Sr2ZrSnO6 [P4/mmm] / PBE / relative energy E_rel (reference: Amm2 structure): 0.01 meV/atom
TiZrPb2O6 [P4mm, #99] / r²SCAN (remark: doubtful: it includes the strain energy of another functional's geometry) / relative energy E_rel (reference: Amm2 structure): -12.45 meV/atom